Simulation summary

| crystal | space group | case | functional | result |
|---|---|---|---|---|
| AuAlSe₂ | Pccm, orthorhombic | - | HSE06+D3 | highest Γ-point phonon frequency of the simulation cell 442.4 1/cm |
| ScGaAl₂N₄ | Pmm2, orthorhombic | (001) biaxial strain, ε∥ = +2%, ε⊥ = 0 | PBEsol | strain energy Es 10.85 meV per atom; avg. in-plane stress (+ = tension) 7.208 GPa |
| LaNi₃Cu₂ | P6/mmm, hexagonal | - | LDA | mean density of states in a window of roughly ±0.2 eV centred on EF 0.562 states/eV per atom |
| Sn₃Ge₇ | R3m, rhombohedral | - | LDA | enthalpy of formation 0.08 eV/atom |
| Cs2ZnF5 | P4/mmm | -2% biaxial strain in the (001) plane | HSE06 | lowest Γ-point phonon frequency excluding acoustic modes (imaginary reported as negative) 54.38 1/cm |
| Pd2AuCu | P4/mmm | - | PBEsol | incompressibility 187 GPa |
| Ca₂YMg₃ | P4/mmm, tetragonal | - | PBEsol | incompressibility 31 GPa |
| Rh₂CuAl | P4/mmm, tetragonal | - | HISS | V/N 12.8 Å³/atom |
| Zn5Ga2S8 | I-4m2 | - | PET-OMat-S (machine-learned potential) | incompressibility 56 GPa |
| CsBrF₂ | R-3m, rhombohedral | (0001) biaxial strain, ε∥ = +1.5%, ε⊥ = 0 | HSE06+BSE | binding energy of the lowest Q = 0 exciton 3.164 eV; spectral position of the lowest-energy bright exciton 3.516 eV |
| K₄Pd₂S₅O | Cm, monoclinic | - | optPBE-vdW | enthalpy of formation -0.79 eV/atom |
| K₂BaTa₂O₇ | I4/mmm, tetragonal | constrained to the K₂SrTa₂O₇ lattice | HSE06 | calculated Eg^dir 3.866 eV |